Calculated properties

1. Sc<sub>6</sub>BC in P2/m, no. 10, under biaxial strain of +1.6% in the (001) plane: DFT-r2SCAN density of states within about 0.2 eV of the Fermi level 1.087 states/eV per atom, energy relative to the unstrained cell 5.213 meV/atom, mean in-plane stress, positive in tension 2.532 GPa
2. GdCr<sub>2</sub>Ge<sub>2</sub> in I4/mmm, no. 139: rMS-RPBEl density of states within about 0.2 eV of the Fermi level 0.423 states/eV per atom, spin polarisation near the Fermi level -15.71 %, largest spin moment on one atom 6.889 μB
3. PbBiTe<sub>3</sub> in P2<sub>1</sub>/m, no. 11: DFT-HSE06 density of states within about 0.2 eV of the Fermi level 0.321 states/eV per atom
4. Ir<sub>2</sub>CuAl in P4/mmm, no. 123: vdW-DF-C09 density of states within about 0.2 eV of the Fermi level 0.926 states/eV per atom, mean Fermi velocity 3.094 10⁵ m/s, shear modulus (Hill average) 113.5 GPa, Young's modulus (Hill average) 297.3 GPa, elastic constant C11 452.0 GPa, elastic constant C12 118.0 GPa
5. Zn<sub>3</sub>CuS<sub>4</sub> in P-43m, no. 215: DFT-HSE06 density of states within about 0.2 eV of the Fermi level 0.449 states/eV per atom
6. W<sub>2</sub>B in I4/mcm, no. 140, sheared by +3.6% between the [001] and [100] axes: SG4 density of states within about 0.2 eV of the Fermi level 0.562 states/eV per atom
7. La<sub>2</sub>Ir<sub>4</sub>GeSi<sub>3</sub> in P-4m2, no. 115, under biaxial strain of -1.2% in the (001) plane: DFT-r2SCAN (remark: doubtful) density of states within about 0.2 eV of the Fermi level 0.537 states/eV per atom
8. PdAg<sub>2</sub>F<sub>5</sub> in C2/m, no. 12: DFT-PBEsol density of states within about 0.2 eV of the Fermi level 0.180 states/eV per atom
9. GeTe in P63/mmc: r2SCAN+rVV10 density of states within about 0.2 eV of the Fermi level 0.174 states/eV per atom, mean Fermi velocity 6.192 10⁵ m/s
10. NbPt in P2/m, no. 10, sheared by +2.25% between the [001] and [010] axes: DFT-PBEsol density of states within about 0.2 eV of the Fermi level 0.561 states/eV per atom, energy relative to the unstrained cell 2.489 meV/atom, shear stress 2.221 GPa
11. NdNi4Sn in Cmmm: DFT-PBEsol density of states within about 0.2 eV of the Fermi level 1.858 states/eV per atom, spin polarisation near the Fermi level 61.98 %, largest spin moment on one atom 2.969 μB
12. EuPd<sub>5</sub> in P6/mmm, no. 191, constrained to the EuNi<sub>5</sub> lattice: PBEsol+SOC density of states within about 0.2 eV of the Fermi level 1.470 states/eV per atom, largest spin moment on one atom 6.306 μB, largest orbital moment on one atom, in size 0.773 μB